DFT results

DFT-PBE predicts that LuHfS2 in P63/mmc has a net magnetic moment μ of 0.00 μB/atom.
r²SCAN+rVV10 gives TlAlSBr2 in P212121 a net magnetic moment μ of 0.00 μB/atom.
DFT (r2SCAN) predicts that Na2Al3Ti2O9 in Cm has a net magnetic moment μ of 0.00 μB/atom.
HSEsol gives RbMgAuS2 in Cmme a net magnetic moment μ of 0.00 μB/atom.